homogeneous gas reaction WF6 + SiH2 → W(SiH2F)F5 (bond insertion) / ωB97M-V//ωB97X-D3(BJ) (remark: this method missed its lab check on activation energies) / enthalpic barrier at 298 K from infinitely separated reactants along the singlet reaction path 13.1 kJ/mol
gas-phase addition reaction of WOF4 with CH3OH giving W(CH3O)(OH)F4 / r2SCAN-D4//ωB97X-D3(BJ) (ωB97X-V for some structures) (remark: not checked against measurements) / enthalpic barrier at 298 K from infinitely separated reactants along the singlet reaction path 25.8 kJ/mol
the gas-phase ligand exchange GaF3 + Si2H6 → GaHF2 + SiH3SiH2F / PW6B95-D3(BJ)//ωB97X-D3(BJ) (remark: not checked against measurements) / enthalpic barrier at 298 K from infinitely separated reactants along the singlet reaction path 0.1 kJ/mol
gas-phase reaction SiH3CH2CHCH2 → CH3CHCH2 + SiH2 / ωB97M-V//PBE0-D3(BJ) (remark: this method missed its lab check on main-group barriers) / Eyring activation enthalpy at 298 K (single step) 286.7 kJ/mol
the gas-phase reaction SiF3(StBu) → SiF3(SH) + Me2C=CH2 / PBE0-D3(BJ) (remark: not checked against measurements) / one-step enthalpy of the transition state relative to the reactants at 298 K 174.7 kJ/mol / Δ‡S (one step, 298 K, 1 bar) 19 J/(mol K)
gas-phase reaction MoOF4 + SiH(OSiH3)3 → MoH(O)F3 + SiF(OSiH3)3, second reactant: a molecular model of a hydride; surface modeled: silica / ωB97M-V//ωB97X-D3(BJ) (ωB97X-V for some structures) (remark: not checked against measurements; part of the path wasn't followed, so the barrier may be higher) / enthalpic barrier at 298 K from infinitely separated reactants along the singlet reaction path 57.7 kJ/mol
the gas-phase ligand exchange Al(CH3)2Cl + Si2H6 → AlH(CH3)2 + SiH3SiH2Cl / ωB97M-V//ωB97X-D3(BJ) (remark: not checked against measurements; the saddle lies below the separated products) / enthalpic barrier at 298 K from infinitely separated reactants along the singlet reaction path 77.9 kJ/mol
gas-phase protolysis Mo(CH2CHCH2)Cp(CO)2 + N2H4 → Mo(CH2CHCH2)(NH2NH)(CO)2 + CpH / ωB97M-V//ωB97X-D3(BJ) (remark: this method missed its lab check on activation energies) / enthalpic barrier at 298 K from infinitely separated reactants along the singlet reaction path 146.9 kJ/mol
the gas-phase reaction cyclo[C(CH2CH3)(SiI3)CHCHCHCH] → cyclo[C(CHCH3)CHCHCHCH] + SiHI3 / RPBE//PBE0-D3(BJ) (remark: the same calculation in ωB97M-V missed its lab check on main-group barriers) / Eyring activation enthalpy at 298 K (single step) 253.3 kJ/mol
gas-phase reaction WF6 + Si(OH)(CH3)(OSiH3)2 → W(OSi(CH3)(OSiH3)2)F5 + HF, second reactant: a molecular model of a silanol beside a methyl; surface modeled: a low-k organosilicate / r2SCAN-D4//ωB97X-D3(BJ) (remark: not checked against measurements) / enthalpic barrier at 298 K from infinitely separated reactants along the singlet reaction path 38.8 kJ/mol
gas-phase reaction Zr(NMe2)3(StBu) → Zr(NMe2)3(SH) + Me2C=CH2 / ωB97M(2)//ωB97M-V (remark: not checked against measurements) / one-step enthalpy of the transition state relative to the reactants at 298 K 234.5 kJ/mol
gas-phase addition reaction of MoO2Cl2 with H2 giving Mo(OH)2Cl2 / PW6B95-D3(BJ)//ωB97X-D3(BJ) (remark: not checked against measurements) / enthalpic barrier at 298 K from infinitely separated reactants along the singlet reaction path 205.5 kJ/mol